First-principles data

Formula	Space group	Case	Functional	Result
Ta5CO4	R-3m	at 3 GPa	DFT-PBE	N(E) within ~0.2 eV of E$_F$ 0.457 states/eV per atom
rhombohedral CdSnTe$_2$	No. 166	-	optB86b-vdW	N(E) within ~0.2 eV of E$_F$ 0.273 states/eV per atom; average electron speed at the Fermi level 6.282 10⁵ m/s
trigonal AlAuLu$_2$Se$_5$	No. 156	external pressure of 2 GPa	TPSS	N(E) within ~0.2 eV of E$_F$ 0.147 states/eV per atom
orthorhombic Ni$_2$GeSi	No. 31	-	DFT-PBE	N(E) within ~0.2 eV of E$_F$ 0.277 states/eV per atom
trigonal Pt$_2$CoFe$_3$	No. 156	-	DFT-PBEsol	N(E) within ~0.2 eV of E$_F$ 1.150 states/eV per atom; DOS spin polarization near E$_F$ -64.56 %; maximum local spin moment 2.776 Bohr magnetons
HfTa2C2Si	P-3m1	at 5 GPa	DFT-PBEsol	N(E) within ~0.2 eV of E$_F$ 0.564 states/eV per atom
W2Si3Ge	Amm2	+2.4% biaxial strain in the (001) plane, other dimensions held	DFT-r2SCAN	N(E) within ~0.2 eV of E$_F$ 0.095 states/eV per atom; elastic strain energy 25.05 meV atom⁻¹; mean biaxial stress (tension positive) 11.54 GPa
orthorhombic Sn$_8$AuSb	No. 21	(001) biaxial strain, ε = +0.75%	AM05	N(E) within ~0.2 eV of E$_F$ 0.469 states/eV per atom
Co3NiCu2	Cm	+2% uniaxial strain along [010], other dimensions held	DFT-PBE	N(E) within ~0.2 eV of E$_F$ 1.017 states/eV per atom; DOS spin polarization near E$_F$ -66.50 %; maximum local spin moment 1.696 Bohr magnetons; elastic strain energy 3.956 meV atom⁻¹; uniaxial stress (tension positive) 5.686 GPa
trigonal Si$_2$CGe	No. 156	-	DFT-r2SCAN	N(E) within ~0.2 eV of E$_F$ 0.229 states/eV per atom
tetragonal AlNi$_2$Hf$_2$	No. 127	(001) biaxial strain, ε = -0.8%	DFT-PBEsol	N(E) within ~0.2 eV of E$_F$ 0.700 states/eV per atom
rhombohedral PbSi$_3$	No. 160	lattice fixed to that of SnSi$_3$	DFT-PBE	N(E) within ~0.2 eV of E$_F$ 0.112 states/eV per atom
Hf2Nb2TiC5	I4mm	-	DFT-PBE	N(E) within ~0.2 eV of E$_F$ 0.276 states/eV per atom
trigonal PdCo$_2$Si$_6$	No. 164	-	DFT-r2SCAN	N(E) within ~0.2 eV of E$_F$ 0.220 states/eV per atom
Al4C2Sn	R3m	-	DFT-PBE	N(E) within ~0.2 eV of E$_F$ 0.236 states/eV per atom
HfNb3Al2C2	P3m1	-	DFT-PBEsol	N(E) within ~0.2 eV of E$_F$ 0.371 states/eV per atom